Computed values

Compound & Space group & Case & Method & Result \\
\hline
B1 yttrium monoselenide & - & - & PBE & density of states within about 0.2 eV of the Fermi level 0.516 states/eV per atom; mean Fermi velocity 8.148 10⁵ m/s; shear modulus (Hill average) 31.78 GPa; Young's modulus (Hill average) 84.12 GPa; elastic constant C11 195.9 GPa; elastic constant C12 21.13 GPa \\
KO3Br & R3m & +3.6% biaxial strain in the (0001) plane & WC & mean electron mass 0.72 electron masses \\